DFT results

Within LAK on r2SCAN geometries, an O atom (bonded to 2 Ga and 2 Zn; 3.58 Å from the defect) at interstitial H (charge +1; as a hydroxyl; nearest metals Zn at 2.4 Å, Ga at 2.5 Å, Ga at 2.5 Å, In at 2.6 Å and In at 3.0 Å) in amorphous InGaZnO4 of low density (5.53 g/cm³) (remark: such values missed their lab check; a learned potential made the glass) is found to have a ¹⁷O quadrupole coupling C_Q (eQV_zz/h) of 3.54 MHz.